B2 AlY, (110)-oriented surface, film thickness 10.1 Å | DFT-HSE06 | calculated band gap 0.00 eV